DFT results

| Compound | Space group | Theory | Result |
|---|---|---|---|
| Cl6H2Se | C2/c | r2SCAN+rVV10 | electron effective mass at 3° from the c axis 3.9 m_0; electron effective mass at 3° from the normal to the bc plane 7.1 m_0; electron effective mass m_e* along the b direction 14 m_0 |
| Cs2LiSb2Sc | Ibam | r2SCAN+rVV10 | conduction-band effective mass along c 0.97 m_0; effective mass of electrons along the crystallographic a axis 1.4 m_0; electron effective mass m_e* along the b direction 3.8 m_0 |
| Cl6Pb2Sn | P4_2/mnm | r2SCAN+rVV10 | m_e* in the ab plane 1.0 m_0; conduction-band effective mass along c 0.36 m_0 |
| C20H14Br2 | P2_1/c | r2SCAN+rVV10 | effective mass of electrons along the crystallographic a axis 2.8 m_0; electron effective mass m_e* along the b direction 18 m_0 |